Simulation summary

Na2SrBe2F8 in R-3m, no. 166, shear strain of +3.6% between the [11-20] and [1-100] directions / DFT (PBEsol) / shear stress: 0.675 GPa
LiNb13O33 in C2/m, no. 12, shear strain of +1.5% between the [100] and [010] directions / hybrid DFT (HSE06) / shear stress: 0.256 GPa
rhombohedral BaBiO3, shear strain of +3.6% between the [0001] and [11-20] directions / DFT (r2SCAN) / shear stress: 1.385 GPa
Ta2MoO8 in Cmm2, +2.25% shear strain between [010] and [001] / SCAN / shear stress: 0.998 GPa
Ba2CuInO3S in P4/nmm, no. 129, shear strain of +4.5% between the [110] and [001] directions / TPSS / shear stress: 1.957 GPa
ordered Hf0.5Ti0.5S0.5SeTe0.5 in Pm, no. 6, shear strain of +6.75% between the [001] and [010] directions / rev-vdW-DF2 / shear stress: 2.670 GPa